Zr at the Mo Σ3 (111) symmetric tilt GB with [11̄0] tilt axis (bcc), solute on the roomiest Mo site, 0.69 nm² of boundary per solute atom
functional: r2SCAN
remark: this method missed its lab check
solute segregation energy, referenced to a substitutional site in bulk Mo (negative values favour segregation): -0.50 eV